Formula & Symmetry & Case & experimental value & Functional & Remark & Result \\
\hline
Ba$_5$Bi$_3$ & P6$_3$/mcm & +1% uniaxial strain parallel to [1-100] & - & WC & doubtful & density of states within about 0.4 eV of the Fermi level 0.379 states/eV per atom \\
V$_2$Sn$_3$S$_8$Se$_2$ & P3m1 & - & - & DFT (PBEsol) & - & density of states within about 0.4 eV of the Fermi level 0.424 states/eV per atom; spin polarisation near the Fermi level 72.24 %; largest spin moment on one atom 1.204 μB \\
rock-salt HfC & - & - & Poisson's ratio 0.17 (298 K), Debye temperature 552 K (NaCl type, from elastic constants) & DFT (PBEsol) & - & Poisson's ratio (Hill average) 0.196; longitudinal speed of sound in a polycrystal 6.306 km/s; transverse speed of sound in a polycrystal 3.878 km/s; elastic Debye temperature 553.3 K \\
La$_4$InSnGe$_4$ & P4/m & - & - & DFT (PBE) & - & shear modulus (Hill average) 28.75 GPa; Young's modulus (Hill average) 74.18 GPa; elastic constant C11 79.14 GPa; elastic constant C12 40.55 GPa; elastic constant C13 47.41 GPa; elastic constant C33 110.2 GPa \\
Bi$_2$S$_3$ & R-3m & - & - & PBE+D3(BJ) & without LO-TO splitting & highest zone-center phonon frequency 264 cm⁻¹ \\
B$_2$NP & R3m & - & - & DFT (PBE) & - & lowest optical phonon at the zone centre (negative if imaginary) 297.0 cm⁻¹ \\
Sr2CaTi2O7 & I4mm & +0.75% biaxial strain in the (100) plane & - & rigid-ion Morse (force field) & - & volume 13 Å³ per atom \\
ZrSe2 & - & sheet & - & DFT (LDA) & - & mean in-plane Young's modulus of the sheet 65.35 N/m \\